Calculated properties

Calculations on a (10-10) slab of KSrBi (space group P6_3/mmc, No. 194) (film 20.4 angstroms in thickness) with MACE-MPA-0 (machine-learned potential) yield a surface formation energy of 0.6 J m⁻².

With r2SCAN+D3(BJ), we obtain for Al4InGaSe6 (space group Cm, No. 8) an E_f of -0.8 eV per atom.

Calculations on the (010) surface of Nb2WRuO8 (space group Cmmm) (6.9 Å film) with HSE06 yield an E_vac − EF of 4.8 eV.

With r2SCAN, we obtain for arsenic substituting for sulfur (site 2 of 3) in Zn8S3Se2Te3 (space group Pm, No. 6) (1 in every 6 substituted) a lattice constant a of 7.043 Å, a b-axis lattice constant of 4.070 Å, a c-axis length of 13.41 Å, an average distance from the impurity site to the 4 nearest atoms of 2.408 Å and a change in cell volume per atom of 0.682 %.